Simulation summary

(1̄11)-oriented monoclinic HfO₂ after surface hydroxylation (2.3 × 10¹⁴ terminal and 2.3 × 10¹⁴ bridging OH groups/cm²), Hf atom (in C6H18HfN3O3; bonded to 3 N and O, and to 2 O of the surface) of the adsorbed product of the step O-Hf(NMe2)3* + O3 → O-Hf(NMe2)2(NMeCH2-OOOH)* (earlier: Hf(NMe2)4 binds at O-H and loses NMe2 as HNMe2), areal coverage of 0.76 per square nanometer by r²SCAN on r²SCAN+rVV10 geometries (remark: the product may have lower forms) => Bader charge of Hf (ground state) 2.46 e, Bader charge of Hf (with the core hole, counting its charge) 2.51 e, adsorbate's gain of Bader electrons with the core hole (which overstates the charge transfer) 0.35